LDA run on Ga4P3As [#36], neutral missing As atom (v_As), simulation box of 32 atoms (remark: doubtful) finished: cell spin magnetic moment = 0.454 μ_B, maximum atom-resolved spin moment = 0.107 μ_B
LDA run on Ga2SSeTe [#9] finished: harmonic mean of the directional hole effective masses = 0.512 m0